{"formula": "MnHfTe4", "sg": "P2/m", "xc": "r2SCAN+rVV10", "mean Bader charge (Mn) [e]": 0.89, "mean Bader charge (Hf) [e]": 1.80, "mean Bader charge (Te) [e]": -0.67}
{"formula": "TaGeSi", "sg": "P4/nmm", "xc": "r2SCAN", "mean Bader charge (Ta) [e]": 1.09, "mean Bader charge (Ge) [e]": -0.60, "mean Bader charge (Si) [e]": -0.49}